With DFT (PBEsol), we obtain for Ni segregated at the Σ5 (310)[001] symmetric tilt grain boundary in fcc Al (one solute atom per 1.01 nm²) (remark: the same calculation in r2SCAN missed its lab check; may depend on the cell's size) a segregation energy at the most stable site, relative to a substitutional site in bulk Al (negative = favorable segregation) of -0.97 eV.